Simulation summary

Sr6Se3TeS2 (space group C2/m) was studied in mBJ, where its orientationally averaged effective hole mass (harmonic average) equals 0.610 m₀.
Within mBJ, MgLaCuP$_{2}$ (space group P3m1) is found to have an orientationally averaged effective hole mass (harmonic average) of 0.586 m₀.
NaGaGe (space group P6$_{3}$/mmc) was studied in EV93 (remark: doubtful), where its orientationally averaged effective hole mass (harmonic average) equals 0.102 m₀.
PtAs$_{2}$ (platinum diarsenide) (space group C2/c) was studied in DFT-r2SCAN (remark: doubtful), where its orientationally averaged effective hole mass (harmonic average) equals 0.948 m₀.
InAsS$_{3}$ (space group C2/m) was studied in r2SCAN+D3(BJ) (remark: doubtful), where its orientationally averaged effective hole mass (harmonic average) equals 0.672 m₀.
Within DFT-r2SCAN, HgInPSe (space group R3m) (remark: doubtful: the gap is so narrow that the bands may be inverted) is found to have an orientationally averaged effective hole mass (harmonic average) of 0.081 m₀.
Within r2SCAN+D3(BJ), Ga$_{4}$Al$_{4}$TeSe$_{7}$ (space group P3m1) is found to have an orientationally averaged effective hole mass (harmonic average) of 0.285 m₀.
YScInN$_{3}$ (space group P3m1) was studied in SG4 (remark: doubtful), where its orientationally averaged effective hole mass (harmonic average) equals 0.413 m₀.